| Formula | Symmetry | Case | Functional | Remark | Result |
|---|---|---|---|---|---|
| IrIn₆ | P4/mmm, #123 | under biaxial strain of -2% in the (001) plane | GGA-PBEsol | doubtful | E(ε) − E(0) 3.268 meV per atom |
| MgHf2Rh | P4mm | at 6 GPa | HISS | without LO-TO splitting | maximum zone-center phonon frequency (no LO-TO splitting) 314 cm^-1 |
| InGaAl₄Te₆ | Cm, #8 | - | LDA | - | hole effective mass m_h* harmonically averaged over directions 0.467 m_e |
| MnCo2AuN | P4/mmm | - | optPBE-vdW | - | ΔE_f -0.13 eV/atom |